First-principles data

Task: estimate the DFT-PBEsol result for a neutral Sb-on-In antisite defect (SbIn) in beta-Sn-type indium(III) antimonide (32 atoms per supercell) (remark: doubtful).
Answer: density of states within about 0.4 eV of the Fermi level 0.459 states/eV per atom

Q: What does TPSS give for ordered Si0.375Ge0.625 (P1)?
A: The density of states within about 0.4 eV of the Fermi level is 0.151 states/eV per atom.

Task: estimate the DFT (LDA) result for a neutral missing Zr atom (VZr) in TiP-type zirconium monoarsenide (32 atoms per supercell).
Answer: density of states within about 0.4 eV of the Fermi level 0.411 states/eV per atom

Task: estimate the RPBE+D3 result for a neutral Ga-on-Sb antisite defect (GaSb) (site 1 of 5) in ordered Ga0.6In0.4Sb (R3m) (30 atoms per supercell).
Answer: density of states within about 0.4 eV of the Fermi level 0.181 states/eV per atom

Q: What does DFT-PBEsol give for C2CrMo3N2 (P-6m2)?
A: The density of states within about 0.4 eV of the Fermi level is 0.391 states/eV per atom.

Task: estimate the DFT (r2SCAN) result for AuPb4Rh (I422).
Answer: density of states within about 0.4 eV of the Fermi level 0.473 states/eV per atom

Q: What does DFT-PBE give for B3GaN2P2 (Cm)?
A: The density of states within about 0.4 eV of the Fermi level is 0.092 states/eV per atom.

Task: estimate the DFT (r2SCAN) result for Al substituting for Ge in NbTi3Si2Ge2 (Pmmm) (25% Al).
Answer: density of states within about 0.4 eV of the Fermi level 0.565 states/eV per atom

Q: What does DFT-PBEsol give for a neutral Ni-on-Mo antisite defect (NiMo) in MoNiP2 (P-3m1) ((0001) biaxial strain ε = +0.8% (indexed on the ordered crystal's axes), 36 atoms per cell)?
A: The density of states within about 0.4 eV of the Fermi level is 0.347 states/eV per atom.

Q: What does DFT-PBEsol give for a neutral missing Sb atom (VSb) in PtSbSr (P-6m2) ((0001) biaxial strain ε = +0.75% (indexed on the ordered crystal's axes), 24 atoms per cell)?
A: The density of states within about 0.4 eV of the Fermi level is 0.533 states/eV per atom.

Q: What does DFT (r2SCAN) give for a neutral missing As atom (VAs) in AsIn4PSb2 (R3m) (32 atoms per supercell) (remark: doubtful)?
A: The density of states within about 0.4 eV of the Fermi level is 0.142 states/eV per atom.

Task: estimate the DFT-PBE result for Mo3WGe4Si4 (I4mm).
Answer: density of states within about 0.4 eV of the Fermi level 0.175 states/eV per atom